DFT results

## WMoS$_{3}$Se in P3m1
GFN1-xTB (tight binding) results
remark: doubtful: it relaxed to a cell whose proportions differ from the given one's by over 8%
lowest optical-branch frequency at the BZ center (negative for an imaginary mode): 23.62 cm^-1

## Al5P2As3 in I-4m2
r²SCAN results
elastic tensor component C$_{13}$: 60.37 GPa
elastic tensor component C$_{33}$: 124.7 GPa
elastic tensor component C$_{44}$: 61.72 GPa
Voigt-Reuss-Hill Poisson ratio ν$_{VRH}$: 0.256
theoretical Vickers hardness (H$_{v}$, empirical model): 7.231 GPa
longitudinal wave velocity of the polycrystalline aggregate: 6.755 km/s

## orthorhombic Cs2PtCl2Br2 in Pmm2, orthorhombic
GGA-PBEsol results
calculated bandgap: 1.9 eV

## ordered Cd$_{0.625}$Hg$_{0.375}$S in P3m1
Stillinger-Weber (force field) results
V/N: 25 Å^3/atom

## TiPt$_{6}$Pd in P4/mmm
LAK results
remark: doubtful: it includes the strain energy of another functional's geometry
formation enthalpy: -0.5 eV/atom

## Al$_{2}$Ga$_{2}$S$_{5}$Se in C2
r²SCAN results
effective mass of electrons: 0.46 m_e

## Hf$_{5}$Pt$_{3}$ in P-4m2
LAK results
DOS near E$_{F}$ (about ±0.2 eV): 0.644 states/eV per atom

## Rb3CuI2 in Immm, +1.5% biaxial strain in the (001) plane
MACE-MPA-0 (machine-learned potential) results
remark: without LO-TO splitting
top zone-centre optical mode: 77 cm^-1